DFT results

Task: estimate the r2SCAN meta-GGA result for triclinic KYb(SO4)2 [P-1, no. 2].
Answer: net magnetic moment 0.08 μB per atom

Task: estimate the r2SCAN meta-GGA result for monoclinic TiMn3P2 [C2/m, no. 12].
Answer: net magnetic moment 0.50 μB per atom

Q: What does r2SCAN meta-GGA give for rhombohedral Zr2N [R-3m, no. 166]?
A: The net magnetic moment is 0.00 μB per atom.

Task: estimate the r2SCAN+U result for tetragonal KCoO2 [P4/nmm, no. 129].
Answer: net magnetic moment 0.00 μB per atom

Q: What does r2SCAN meta-GGA give for Y3Zn2Al [P-3m1]?
A: The net magnetic moment is 0.00 μB per atom.

Task: estimate the r2SCAN meta-GGA result for orthorhombic La2YbH8 [Immm, no. 71].
Answer: net magnetic moment 0.01 μB per atom

Q: What does r2SCAN+rVV10 give for monoclinic KCeBr4 [C2/m, no. 12]?
A: The net magnetic moment is 0.17 μB per atom.

Task: estimate the r2SCAN+U result for orthorhombic manganese dioxide [Pbcn, no. 60].
Answer: net magnetic moment 0.00 μB per atom